First-principles data

Crystal & Symmetry & Theory & Result & experimental value \\
\hline
HfCoNiPt & Pmmm & DFT-r2SCAN & second-order elastic constant C$_{44}$ 139 GPa; second-order elastic constant C$_{55}$ 135 GPa; second-order elastic constant C$_{66}$ 146 GPa & - \\
C$_{16}$H$_{12}$O$_5$ & P-1, No. 2 & r²SCAN+rVV10 shifted to the HSE06 gap & index of refraction at 589 nm approximately perpendicular to the bc-plane 1.59; refractive index at 589 nm at 36° to the c axis 2.23; index of refraction at 589 nm along a principal axis tilted 29° from b 2.42 & - \\
La$_2$TiIr$_4$Ge$_3$ & P-4m2, No. 115 & DFT-r2SCAN & worst-axis ρ$_{0λ}$ 58.1 ×10⁻¹⁶ Ω m² & - \\
Ho$_6$Mn$_{23}$ & Fm-3m, No. 225 & DFT-r2SCAN & unscreened plasma frequency 1.63 eV; v$_F$,rms 2.06 ×10⁵ m/s; ρλ 42.1 ×10⁻¹⁶ Ω m²; degree of spin polarization of the current 85 % & - \\
NiSnS & P2$_1$3, No. 198 & DFT-r2SCAN & Fermi-level density of states 0.10 per eV per atom & - \\
RaSrMnWO$_6$ & F-43m, No. 216 & r²SCAN+U & magnetic moment 0.0 μ_B/atom & - \\
Ca$_3$Zr$_2$TaN$_6$ & C2/m, No. 12 & DFT-r2SCAN & unscreened plasma frequency 3.65 eV; v$_F$,rms 6.51 ×10⁵ m/s; ρλ 24.4 ×10⁻¹⁶ Ω m²; lowest Drude plasma frequency 3.51 eV; maximum plasma energy ħω_p 3.84 eV; best-axis ρλ 22.1 ×10⁻¹⁶ Ω m² & - \\
Sillén-type BaBiO$_2$Br & Cmcm, No. 63 & r²SCAN shifted to the HSE06 gap with spin–orbit coupling & direct optical absorption onset E$_{onset}$ at 1 μm⁻¹ 4.38 eV; calculated offset of the absorption onset above the band gap 0.48 eV; direct optical absorption onset E$_{onset}$ at 10 μm⁻¹ 4.63 eV; direct absorption coefficient at 589 nm 0.00 per μm; ideal solar cell efficiency for a 0.5 μm thick absorber with direct absorption only 0.0 % & - \\
Mn$_3$Rh$_4$Cu & Pmmm, No. 47 & DFT-r2SCAN & mean Bader charge on manganese atoms 0.83 e; mean Bader charge on rhodium atoms -0.66 e; mean Bader charge on copper atoms 0.15 e & - \\
FeSbTe & P2$_1$/c, No. 14 & DFT-r2SCAN & second-order elastic constant C$_{44}$ 70.5 GPa; second-order elastic constant C$_{55}$ 39.5 GPa; second-order elastic constant C$_{66}$ 83.3 GPa; second-order elastic constant C$_{15}$ -0.9 GPa; second-order elastic constant C$_{25}$ -5.7 GPa; second-order elastic constant C$_{35}$ -33.0 GPa & - \\
C$_{12}$H$_{24}$Br$_2$FeN$_{24}$O$_6$ & P-1, No. 2 & r²SCAN+rVV10 & Pugh ratio (K/G) 2.33; longitudinal acoustic velocity 4.48 km s⁻¹; shear-wave speed c$_s$ 2.34 km s⁻¹; mean acoustic wave velocity 2.62 km s⁻¹; θ$_D$ 363 K; amorphous limit of the lattice thermal conductivity 1.1 W m⁻¹ K⁻¹ & - \\
NaAg5Br8 & I-4 & r²SCAN+rVV10 & unscreened Drude plasma frequency ħω_p 1.70 eV; unscreened plasma energy (minimum over polarisation directions) 1.18 eV; lowest plasmon energy ħω_pl 1.52 eV; width of the transparency window above the plasmon 0.00 eV; solar absorptance α$_s$ (opaque) 77 %; fraction of daylight transmitted by a 10-nm-thick film 91 % & - \\
K$_6$CoS$_4$ & P6$_3$mc, No. 186 & r²SCAN+rVV10 shifted to the HSE06 gap & static index of refraction (electronic only) 1.85; high-frequency dielectric constant ε$_∞$ 3.43; refractive index at 589 nm 1.92; static electronic birefringence 0.012; optical birefringence at 589 nm 0.020; Abbe number (ν$_d$) 14 & - \\
Rb$_5$Hg$_3$F$_{12}$ & P-62m, No. 189 & DFT-r2SCAN & PDOS(E$_F$) of mercury 5d orbitals per eV per atom of Hg 0.84; PDOS(E$_F$) of fluorine 2p orbitals per eV per atom of F 0.43 & - \\
Na$_2$BiPuS$_4$ & P2/m, No. 10 & DFT-r2SCAN & calculated minimum direct band gap 1.07 eV; calculated E$_g$^SOC 0.56 eV & - \\
K$_4$PaO$_5$ & P-1, No. 2 & DFT-r2SCAN & K 3p orbital occupancy per atom 6.0; occupied K 3p band center relative to the valence band maximum -12.26 eV; Pa 6d orbital occupancy per atom 1.7; occupied Pa 6d band center relative to the valence band maximum -2.33 eV; Pa 5f orbital occupancy per atom 1.6; occupied Pa 5f band center relative to the valence band maximum -1.27 eV & - \\
YPd$_5$Ge$_2$ & Immm, No. 71 & DFT-r2SCAN & atomic volume 17 Å³/atom & - \\
ZrPtZn & Pnma, No. 62 & DFT-r2SCAN & calculated E$_g$^SOC 0.00 eV & - \\
LiInF4 & Pbcn & DFT-r2SCAN & avg. Bader vol. (Li) 2.8 Å^3; avg. Bader vol. (In) 11.2 Å^3; avg. Bader vol. (F) 13.8 Å^3 & - \\
PbO2 & P21/m & r²SCAN+rVV10 & in-plane conduction-band effective mass 8.3 m₀; electron DOS mass m$_{de}$ 6.1 m₀; effective density of states for electrons at T = 300 K 3.8e+20 per cm³; E(next same-spin CB) − E(lowest CB) 0.00 eV; effective mass (holes) 3.0 m₀; hole effective mass parallel to the layers 5.1 m₀ & - \\
RaLaEuZnO$_5$ & Fmmm, No. 69 & DFT-r2SCAN & valence-band effective DOS at 300 K 2.5e+19 per cm³; VB1–VB2 splitting in the spin channel of the VBM 0.01 eV; absolute energy difference between the majority- and minority-spin VBMs 0.18 eV & - \\
Ba$_4$FeRuO$_8$ & Cmmm, No. 65 & r²SCAN+U & second-order elastic constant C$_{44}$ 41.5 GPa; second-order elastic constant C$_{55}$ 53.4 GPa; second-order elastic constant C$_{66}$ 42.1 GPa & - \\
Na$_2$MnCl$_5$ & Cmcm, No. 63 & r²SCAN+U+rVV10 & avg. Bader vol. (Na) 9.3 Å^3; avg. Bader vol. (Mn) 9.8 Å^3; avg. Bader vol. (Cl) 32.8 Å^3 & - \\
antifluorite Mg$_2$Pb & - & DFT-r2SCAN & energy above the hull (EAH) 0.0 meV/atom; cohesive energy E$_c$ 2.25 eV/atom; ρ 5.33 g cm⁻³; formation energy per atom including spin-orbit coupling -0.190 eV/atom & density = 5.1 g/cm³ (antifluorite), formation enthalpy = -52.7 kJ/mol (fluorite, 298 K) \\
Fr2NbSCl5 & I4mm & r²SCAN+rVV10 & avg. Bader vol. (Fr) 39.3 Å^3; avg. Bader vol. (Nb) 11.3 Å^3; avg. Bader vol. (S) 32.3 Å^3; avg. Bader vol. (Cl) 31.1 Å^3 & - \\
Y$_3$ZrIr$_4$ & P4/mmm, No. 123 & DFT-r2SCAN & lightness (L*) 74; a* (CIELAB colour) 9; CIELAB b* 13; C* 16 & - \\
Zn$_3$ScAlO$_6$ & R3m, No. 160 & DFT-HSE06 & calculated electronic band gap 3.9 eV & - \\
Rb$_2$Sc$_2$In$_2$O$_7$ & P-31m, No. 162 & DFT-HSE06 & calculated minimum direct band gap 4.21 eV; calculated E$_g$^SOC 4.20 eV & - \\
ScHfPt$_4$Ge$_2$ & Amm2, No. 38 & DFT-r2SCAN & unscreened Drude plasma frequency ħω_p 3.61 eV; unscreened plasma energy (minimum over polarisation directions) 1.77 eV; lowest plasmon energy ħω_pl 17.15 eV; solar absorptance α$_s$ (opaque) 50 %; fraction of daylight transmitted by a 10-nm-thick film 19 %; spectral width of the hyperbolic regime 0.00 eV & - \\
K$_4$La$_3$CeTe$_8$ & R-3m, No. 166 & r²SCAN+rVV10 & net magnetization 0.019 T & - \\
SrPt$_5$Ga$_2$ & Immm, No. 71 & DFT-r2SCAN & PDOS(E$_F$) of strontium 4d orbitals per eV per atom of Sr 0.18; PDOS(E$_F$) of platinum 5d orbitals per eV per atom of Pt 0.28; PDOS(E$_F$) of gallium 4s orbitals per eV per atom of Ga 0.062; PDOS(E$_F$) of gallium 4p orbitals per eV per atom of Ga 0.22 & - \\
Sr6ZnTc2O12 & #12 & DFT-r2SCAN & mean Bader charge on strontium atoms 1.60 e; mean Bader charge on zinc atoms 1.37 e; mean Bader charge on technetium atoms 2.29 e; mean Bader charge on oxygen atoms -1.30 e & - \\